With HSE06 hybrid DFT, we obtain for Sc2BiO(100) surface [P4/nmm, no. 129] (10.5 Å film) a work function of 3.18 eV. With PET-MAD-S 1.6 (machine-learned potential), we obtain for C substituting for B in In2Ga2BAs5 [I-4m2] (1 in 5) a substitution energy of 2.84 eV. Calculations on MoSi2-type Au2Al [I4/mmm, no. 139] with SevenNet-l3i5 (machine-learned potential) yield a formation energy of -0.32 eV per atom. When Au2Al (phase not stated) is measured, the formation enthalpy is -25 kcal/mol (298 K). With HSE12, we obtain for a neutral Te vacancy (V_Te) (site 3 of 6) in Cd4Hg3SeTe6 [P1, no. 1] (28-atom cell) a theoretical widest gap near the Fermi level of 1.577 eV and a theoretical gap between filled and empty levels of 1.577 eV. With r2SCAN+D4, we obtain for FrCuO2(100) surface [Cmcm, no. 63] (8.2 Å film) an electron affinity of 2.83 eV. Calculations on Pb2UCoO6 [Fm-3m] with DFT (PBEsol) (remark: doubtful) yield a density of states within about 0.4 eV of the Fermi level of 0.595 states/eV per atom, a spin polarisation near the Fermi level of -43.23 % and a largest spin moment on one atom of 2.377 μB. With GW (G0W0 from r2SCAN), we obtain for Sn substituting for Si in chalcopyrite ZnSiP2 [I-42d] (25% Sn) a theoretical widest gap near the Fermi level of 1.942 eV and a theoretical gap between filled and empty levels of 1.942 eV. In experiments on undoped ZnSiP2 (chalcopyrite, I-42d), the band gap is 2.1 eV. Calculations on Ta substituting for Ir in IrAl3 [P63/mmc] (5.56% Ta) with HSE12 yield a density of states within about 0.4 eV of the Fermi level of 0.102 states/eV per atom. With HSE06 hybrid DFT, we obtain for an Al atom occupying a Zn lattice site (Al_Zn) (site 2 of 4) in CdZn2O3 [Pm, no. 6] (1 in 8) a theoretical widest gap near the Fermi level of 1.387 eV and a theoretical gap between filled and empty levels of 0.000 eV. Calculations on a Cl atom occupying an O lattice site (Cl_O) (site 2 of 4) in CaMnGe2O7 [C2, no. 5] (1 in 21) with DFT-LDA yield a net spin moment of the cell of 10 μB and a largest spin moment on one atom of 3.394 μB. With r2SCAN+D3(BJ)+SOC, we obtain for Sc2PAs(11-20) surface [R-3m, no. 166] (5.6 Å film) a theoretical band gap of 0.00 eV. With HSE06 hybrid DFT, we obtain for Na2In2AsP [P-1, no. 2] a theoretical band gap of 0.88 eV. Calculations on a Cu atom occupying a Rh lattice site (Cu_Rh) (site 2 of 3) in La2ScRh4Si3 [C222, no. 21] (1 in 12) with HSE06 hybrid DFT yield a density of states within about 0.4 eV of the Fermi level of 0.449 states/eV per atom. Calculations on Nb3WS8 [R-3m, no. 166] with PET-OMat-S (machine-learned potential) (remark: doubtful: it includes the strain energy of another functional's geometry) yield an energy of mixing from NbS2 and WS2 in the R-3m structure of 0.781 meV/atom. Calculations on Au8CdCu5Zn2 [Cm, no. 8] (far pair) with rev-vdW-DF2 yield a density of states within about 0.4 eV of the Fermi level of 0.291 states/eV per atom. With r2SCAN+SOC, we obtain for an ultrathin sheet of SnAsTe3 a work function of 4.95 eV.